Simulation summary

compound & space group & functional & remark & electronic thermal conductivity from the Wiedemann–Franz law at 300 K [W/(m·K)] & Pugh's ratio B/G & longitudinal sound velocity [km s⁻¹] & transverse speed of sound [km s⁻¹] & Debye sound velocity vD [km s⁻¹] & θ_Debye [K] & κL,min [W/(m·K)] \\
\hline
Ir₅GaAl₄ & P4/mmm & r²SCAN & metallic, and in good metals electrons carry most of the heat & 150 & 2.27 & 5.34 & 2.82 & 3.15 & 394 & 1.1 \\